r²SCAN+rVV10 predicts that Ba$_3$GaSe$_5$ (No. 2) has a B$_0$ of 34 GPa.
r²SCAN+rVV10 gives MoAs$_{23}$Te$_{12}$Se$_{24}$ (No. 6) a shear modulus G of 19 GPa and a Young modulus of 45 GPa.
r²SCAN+rVV10 gives KSc3S5 (C2/m) a B$_0$ of 49 GPa.
r²SCAN predicts that ordered Sn$_{0.75}$Ge$_{0.25}$O$_2$ (No. 71) has a net spin moment of 0.00 μ_B/atom.